{"compound": "CH3C(C)O* → CH2C(C)O* + H* on Ru(10-15)", "method": "harmonic transition-state theory on RPBE//rev-vdW-DF2", "log10 of the forward rate constant in s⁻¹ (200 °C)": 9.8, "log10 of the forward rate constant in s⁻¹ (300 °C)": 10.3, "log10 of the forward rate constant in s⁻¹ (400 °C)": 10.6, "log10 of the backward rate constant in s⁻¹ (300 °C, per site at unit coverages)": 7.0}